HSE06 on r2SCAN geometries run on underdense amorphous InGaZnO₄ of density 5.53 g/cm³, O atom (neighbours Ga at 1.91 Å (which has 3 O), Zn at 1.95 Å (3 O), Zn at 2.06 Å (4 O), Zn at 2.14 Å (4 O); 2.7 Å from the defect) at an O vacancy (charge +1; the missing O was bonded to 2 Ga and 3 Zn; nearest metals Ga at 1.6 Å, Zn at 2.3 Å, Zn at 2.4 Å, Ga at 2.4 Å and Zn at 2.4 Å) (remark: a learned potential made the glass; this form is never the stable one in HSE06) finished: local s spin magnetization inside the PAW sphere = 0.010 electrons, p-electron spin moment of the atom within its PAW sphere = 0.065 electrons